Simulation summary

Compound & Space group & Method & Result \\
\hline
Li$_{5}$TiNAs$_{2}$ & P4/mmm & MACE-MPA-0 (machine-learned potential) & formation energy from the elements -0.68 eV atom⁻¹ \\
Bi$_{2}$MnO$_{2}$F$_{5}$ & P$\bar{1}$ & PBE+U & largest atomic spin magnetic moment 3.870 Bohr magnetons \\